Simulation summary

We ran DFT (r2SCAN) on monoclinic GdAsO3 [P21/c] and found that its As–O nearest-neighbor distance is 1.76 Å and its Gd–O nearest-neighbor distance is 2.39 Å.